Calculated properties

theta-alumina, oxygen vacancy, charge -1, spin 1/2, on the O site with 3 Al at a mean 1.79 Å, about Cs symmetry, nucleus: Al with 5 O at 1.89 to 2.07 Å, with the most spin / PBEsol on HSE06 geometries (remark: the isotropic part lacks core polarization) / a_iso(²⁷Al) 659 MHz / b(²⁷Al) = (A∥ − A_iso)/2 13.8 MHz
wurtzite aluminum nitride [#186], aluminum vacancy, charge -1, spin 1, about Cs symmetry, nucleus: Al with 4 N at 1.87 to 1.90 Å, 1.87 Å from the atom with the most spin / r2SCAN on HSE06 geometries (remark: the isotropic part lacks core polarization) / a_iso(²⁷Al) -13.1 MHz / b(²⁷Al) = (A∥ − A_iso)/2 0.36 MHz